formula & space group & functional & result & experiment \\
\hline
Fe8P & R-3, no. 148 & PBE & ρ 7.82 g cm⁻³; decomposition energy ΔE_d (compound minus competing phases) 55 meV per atom; E_coh per atom 4.86 eV per atom; total DOS at the Fermi energy 0.84 per eV per atom & - \\
Ba(OH)2·H2O & Pmc2_1, no. 26 & r²SCAN & ρ 3.70 g cm⁻³; decomposition energy ΔE_d (compound minus competing phases) -4 meV per atom; E_coh per atom 4.11 eV per atom & Ba(OH)2(H2O) (phase not stated): density 3.743 g/cm³ (powder, relative density) \\
europium(II) orthosilicate & C2/m, no. 12 & r2SCAN+rVV10 & ρ 6.88 g cm⁻³; E_coh per atom 6.28 eV per atom & Eu2SiO4 (monoclinic, P21/c): density 6.67 g/cm³ (single crystal, 293 K) \\
K3ReO2(CN)4 & P-1, no. 2 & r²SCAN & ρ 2.72 g cm⁻³; E_coh per atom 5.31 eV per atom & - \\
anosovite-type tritantalum pentanitride & - & PBE & ρ 9.79 g cm⁻³; decomposition energy ΔE_d (compound minus competing phases) -84 meV per atom; E_coh per atom 7.39 eV per atom & density 9.85 g/cm³ \\
Cs2ThF6 & C2/m, no. 12 & PBEsol & ρ 5.35 g cm⁻³ & - \\
KMn2CuP2 & I4/mmm, no. 139 & r²SCAN & ρ 3.68 g cm⁻³; E_coh per atom 3.51 eV per atom & - \\
Cs2MnGaH6 & P-3m1, no. 164 & r²SCAN & ρ 4.19 g cm⁻³; decomposition energy ΔE_d (compound minus competing phases) 63 meV per atom; E_coh per atom 2.33 eV per atom & - \\
BaGeS3 & P2_1/c, no. 14 & r2SCAN+rVV10 & ρ 3.87 g cm⁻³; decomposition energy ΔE_d (compound minus competing phases) 34 meV per atom; E_coh per atom 4.42 eV per atom & BaGeS3 (orthorhombic): density 3.8 g/cm³ \\
Pb2ScOsO6 & C2/m, no. 12 & r2SCAN+rVV10 & ρ 9.61 g cm⁻³; decomposition energy ΔE_d (compound minus competing phases) 0 meV per atom; E_coh per atom 5.55 eV per atom & - \\
MgZnSi2P4 & Pc, no. 7 & r²SCAN & ρ 2.81 g cm⁻³; decomposition energy ΔE_d (compound minus competing phases) 16 meV per atom; E_coh per atom 3.71 eV per atom & - \\
LaFe3Al & P4/nmm & PBE & ρ 6.19 g cm⁻³; decomposition energy ΔE_d (compound minus competing phases) 87 meV per atom; E_coh per atom 4.56 eV per atom; total DOS at the Fermi energy 0.82 per eV per atom & - \\
Cs4Sb2S5 & C2, no. 5 & r2SCAN+rVV10 & ρ 3.69 g cm⁻³; decomposition energy ΔE_d (compound minus competing phases) 19 meV per atom; E_coh per atom 3.26 eV per atom & - \\
ScIrGa2 & Cmcm, no. 63 & r²SCAN & ρ 9.35 g cm⁻³; E_coh per atom 5.00 eV per atom; total DOS at the Fermi energy 0.55 per eV per atom & - \\
Ag2AsS2 & C2/m, no. 12 & r2SCAN+rVV10 & ρ 5.07 g cm⁻³; decomposition energy ΔE_d (compound minus competing phases) 64 meV per atom; E_coh per atom 3.20 eV per atom & Ag2AsS2 (dervillite, P2/c): density 5.62 g/cm³ (X-ray) \\
RbLiP2O6 & C2, no. 5 & r²SCAN & ρ 2.86 g cm⁻³; decomposition energy ΔE_d (compound minus competing phases) 30 meV per atom; E_coh per atom 5.02 eV per atom & - \\